DFT (r2SCAN) run on Sc4Ga3Sn (Imm2) finished: electrons per atom (filled shells, Sc 3d) = 1.8, band centre from the Fermi level (filled shells, Sc 3d) = -1.47 eV, electrons per atom (filled shells, Ga 4s) = 1.2, band centre from the Fermi level (filled shells, Ga 4s) = -6.37 eV, electrons per atom (filled shells, Ga 4p) = 2.6, band centre from the Fermi level (filled shells, Ga 4p) = -2.22 eV
DFT (r2SCAN) run on VFeSi (Pnma) finished: largest spin moment within a sphere = 2.28 μB, best other order less best altermagnet = -3.5 meV per magnetic atom
DFT (r2SCAN) run on Zr4AuC3 (P63/mmc) finished: interband ε2 (3 eV) = 13, interband ε2 (5 eV) = 7.9
r2SCAN shifted to the HSE06 gap run on Na2BaCuF8 (P-1) finished: refractive index at 589 nm (nearly perpendicular to the ac plane) = 1.55, refractive index at 589 nm (nearly perpendicular to the ab plane) = 1.56, refractive index at 589 nm (at 4° from a) = 1.72
r2SCAN+rVV10 run on Ga(NH₃)₃F₃ (P2₁/c) finished: volume = 7.6 Å³/atom
DFT (r2SCAN) run on Sc₂CoNi₃ (R3̄m) finished: formation energy = -0.39 eV/atom
DFT (r2SCAN) run on Ti₃N₂ (R3̄c) finished: formation energy = -1.62 eV/atom
r2SCAN+U run on Nd2CoMnO6 (P21/c) finished: elastic constant (C11) = 286 GPa, elastic constant (C12) = 140 GPa, elastic constant (C13) = 135 GPa, elastic constant (C22) = 219 GPa, elastic constant (C23) = 120 GPa, elastic constant (C33) = 294 GPa
DFT (r2SCAN) run on Y2InSn2 (P4/mbm) (remark: elastically unstable) finished: density = 6.53 g/cm³
DFT (r2SCAN) run on Eu₂Re₂O₇ (Ima2) finished: mean Bader charge (Eu) = 1.86 e, mean Bader charge (Re) = 2.45 e, mean Bader charge (O) = -1.23 e
r2SCAN+rVV10 run on Sr₃GeAs₄ (Pnma) finished: volume = 27.2 Å³/atom
hybrid DFT (HSE06) run on BaBe₂VF₈ (R3̄) finished: calculated least direct gap = 4.71 eV
r2SCAN shifted to the HSE06 gap run on ZrSnO₄ (C2/c) finished: refractive index at long wavelengths = 2.08, electronic permittivity = 4.31, refractive index at 589 nm = 2.12, birefringence at long wavelengths = 0.082, birefringence at 589 nm = 0.088, Abbe number = 38
r2SCAN shifted to the HSE06 gap run on CuHgH2F6 (P21/c) finished: refractive index at 589 nm (along b) = 1.47, refractive index at 589 nm (along a) = 1.49, refractive index at 589 nm (perpendicular to the ab plane) = 1.62
DFT (r2SCAN) run on HfNbCAs (P3̄m1) finished: nearest neighbours (Nb–C) = 2.25 Å, nearest neighbours (Hf–C) = 2.31 Å, nearest neighbours (Nb–As) = 2.66 Å
r2SCAN+rVV10 run on C32H30Si2 (P-1) finished: hole mass (at 22° from [1−10]) = 5.2 m_e, hole mass (at 9° from [110]) = 13 m_e
r2SCAN+rVV10 run on Fr₂Pb₂O₃ (I2₁3) finished: field gradient Vzz (Fr) = 2.34 ×10²¹ V/m², field gradient's asymmetry (Fr) = 0.00, field gradient Vzz (Pb) = -29.2 ×10²¹ V/m², field gradient's asymmetry (Pb) = 0.00, field gradient Vzz (O) = 10.1 ×10²¹ V/m², field gradient's asymmetry (O) = 0.03
DFT (r2SCAN) run on Y₃Cu₁₁Si₄ (P6₃/mmc) finished: volume = 14.4 Å³/atom
hybrid DFT (HSE06) run on Ag₂MnF₆ (P3̄) finished: calculated band gap = 2.90 eV
r2SCAN+rVV10 run on C₁₂H₈MnN₆O₅ (P1̄) finished: mean Bader basin volume (Mn) = 10.2 Å³, mean Bader basin volume (C) = 8.5 Å³, mean Bader basin volume (O) = 15.8 Å³, mean Bader basin volume (N) = 13.4 Å³, mean Bader basin volume (H) = 4.2 Å³
DFT (r2SCAN) run on Mg₃Pt₂Ag (Cmmm) finished: permittivity at 633 nm (ε1) = -14, permittivity at 633 nm (ε2) = 13
r2SCAN shifted to the HSE06 gap + SOC run on Rb₂CeU₃O₁₂ (R3̄m) finished: onset of direct absorption at 1 per μm = 3.44 eV, calculated onset above band gap = 0.22 eV, onset of direct absorption at 10 per μm = 3.96 eV, direct absorption at 589 nm = 0.00 per μm, efficiency of an ideal solar cell 0.5 μm thick by direct absorption = 1.6 %
r2SCAN shifted to the HSE06 gap run on Li₂PbCdO₄ (I4̄2m) finished: refractive index at long wavelengths = 2.15, electronic permittivity = 4.61, refractive index at 589 nm = 2.55, birefringence at long wavelengths = 0.001, birefringence at 589 nm = 0.087, onset of direct absorption at 1 per μm = 2.10 eV
DFT (r2SCAN) run on Cu6GaO8Br (Fm-3m) finished: field gradient Vzz (Cu) = -7.40 ×10²¹ V/m², field gradient's asymmetry (Cu) = 0.11, quadrupole coupling size (Cu) = 39.3 MHz, highest NQR line (Cu) = 19.7 MHz, field gradient Vzz (Ga) = 3.49 ×10²¹ V/m², field gradient's asymmetry (Ga) = 0.79